Computed values

compound	space group	method	remark	result
monoclinic ReVWMoS8	Cm	r²SCAN+D3(BJ)	-	density ρ 6.098 g/cm3; average nearest-neighbor distance 2.371 angstrom; a 25.22 angstrom; b-axis lattice constant 3.140 angstrom; c lattice constant 5.449 angstrom; interaxial angle β in the conventional cell 102.5 °
orthorhombic Al2In4B2Sb7As	Imm2	r²SCAN	-	density ρ 5.331 g/cm3; average nearest-neighbor distance 2.528 angstrom; a 8.556 angstrom; b-axis lattice constant 8.598 angstrom; c lattice constant 12.38 angstrom; ⟨dNN⟩ for As 2.396 angstrom
Mn2NiPtS4O16	C2/m	GGA-PBEsol	-	density ρ 4.319 g/cm3; average nearest-neighbor distance 1.598 angstrom; a 15.41 angstrom; b-axis lattice constant 5.094 angstrom; c lattice constant 8.821 angstrom; interaxial angle β in the conventional cell 123.9 °
monoclinic CuFe3Sb4Te4	Pm	GGA-PBEsol	not the ground state	density ρ 6.213 g/cm3; average nearest-neighbor distance 2.468 angstrom; a 5.956 angstrom; b-axis lattice constant 4.251 angstrom; c lattice constant 12.97 angstrom; interaxial angle β in the conventional cell 91.30 °